When La2B8O15 (space group P2/c) is calculated with r2SCAN, the ∂Eg/∂p is 31.3 meV/GPa, the computed dE_g/d ln V is -5.92 eV, the computed direct-gap volume deformation potential aV is -5.94 eV and the bulk modulus is 189 GPa.